formula & system & method & remark & IR intensity gain per cell, expressed as a single line of equal peak height [km/mol] \\
\hline
α-cristobalite SiO2(101) with 4.9 single silanols per nm² & gain peak (mostly the antisymmetric Si-O stretch of O bonded to two Si) in the infrared difference spectrum (after less before, reacting groups only, field normal to the surface, 20 cm-1 line width) of the step O-H* + SiMe3(OMe) → O-SiMe2(OMe)* + CH4, 1.6 nm² cell & r2SCAN+rVV10 & not checked against measurements; the product may have lower forms & 350 \\